compound	space group	case	method	remark	result
polar o-phase (Pca21) ZrO2 (011) film with 8 layers of metal ions and vacuum on both sides	-	polar axis c, with 2 H2O taken up on each face and 1 × (H⁺ taken off on the positive face and H⁺ added on the negative face) per 38 Å² cell	one-shot HSE06 on r2SCAN+rVV10 orbitals and geometries	not checked against measurements; rough, as the bare film leaves this phase	energy change from the bare film (per cell, taking up H2O, negative if favorable) -4.317 eV
CN* → C* + N* on Mo(110)	-	-	optB88-vdW//rev-vdW-DF2	the same calculation in rev-vdW-DF2 missed its lab check	activation barrier from the adsorbed reactant 1.43 eV
N on O's site in amorphous InGaZnO4 (cooled at 270 K/ps)	-	at an O site originally bonded to Zn at 1.93 Å, In at 2.06 Å, In at 2.13 Å	HSE06 (relaxed in HSE06)	a learned potential made the glass; not checked against measurements, and a related check on crystals missed; one site in one model	reaction energy of filling the O vacancy (negative if favourable) (from ½N2, charge 0 when empty and -1 when filled, Fermi level at the conduction band minimum) 1.47 eV; reaction energy of filling the O vacancy (negative if favourable) (from ½N2, charge +2 when empty and -1 when filled, Fermi level at the conduction band minimum) 1.58 eV
bare tetragonal SrTiO3(001), SrO-ended	-	etch step *OH + *OH → *O + H2O(g) (H2O forming from OH and a neighbouring OH; once the site has reacted with 2 HF), 1.21 nm² cell	HSE06-D3(BJ)//r2SCAN+rVV10	not checked against measurements; a better way to the gas may need less	desorption energy of the gaseous product 1.06 eV
step SiF* + H* → HF* + Si* on the (111) facet of Rh	-	-	harmonic transition-state theory on optB88-vdW//rev-vdW-DF2	the same calculation in rev-vdW-DF2 missed its lab check on barriers	log10 of the forward rate constant in s⁻¹ (200 °C, per site at unit coverages) -10.8; log10 of the forward rate constant in s⁻¹ (300 °C, per site at unit coverages) -6.5; log10 of the forward rate constant in s⁻¹ (400 °C, per site at unit coverages) -3.5; log10 of the backward rate constant in s⁻¹ (300 °C, per site at unit coverages) 9.0
Si0.5Ge0.5(100)-(2×1), with one H on each dimer atom	-	etch step (*Ge)(*GeH)(*Si)Si(OH) + H2O(g) + H2O(g) → (*Ge)(*GeH)Si(OH)2 + *SiH + H2O(g) (H2O breaking the Si-Si back bond, with a second H2O as the proton's relay), at the Si that starts bonded to O at 1.66, Si at 2.36, Ge at 2.41 and Ge at 2.47 Å, whose 2.36 Å bond breaks, 1.22 nm² cell	HSE06-D3(BJ)//r2SCAN+rVV10 with a ωB97M-V cluster correction	not checked against measurements; one random arrangement of the alloy	co-adsorption energy of both molecules before reaction (negative if bound) -0.88 eV; reaction energy (from the separated reactants to the separated products) -0.53 eV; reaction energy (from the separated reactants to the adsorbed products, before desorption) -0.93 eV; desorption energy of the gaseous product 0.39 eV
Al2O3/Al0.25Ga0.75N(0001) stack	-	Al atom (bonded to 4 O at 1.74 to 1.86 Å; 2.3 Å from the defect's centre; 4.1 Å into the amorphous Al2O3 from the interface at the N face (000-1) of Al0.25Ga0.75N) at an O vacancy (charge 0; 3.2 Å into the amorphous Al2O3 from the interface at the N face (000-1) of Al0.25Ga0.75N) in a stack	r2SCAN ΔSCF on HSE06 geometries	atoms' shifts narrowly missed their lab check; one small model of the interface; the glass has partly ordered; the frozen core made Al's shifts 12% off in test molecules	core-level Al 2p binding-energy shift (relative to the same atom without the defect) -0.50 eV
α-quartz SiO2	P3221	interstitial Au, net spin 1 μB at charge 0 and 0 μB at charge -1, in a metastable form at charge -1	DD-r2SCAN	one charge is never the lowest (negative U); such values missed their lab check	emission width at 0 K (electron capture at charge 0) 0.65 eV; emission width at 0 K (hole capture at charge -1) 0.61 eV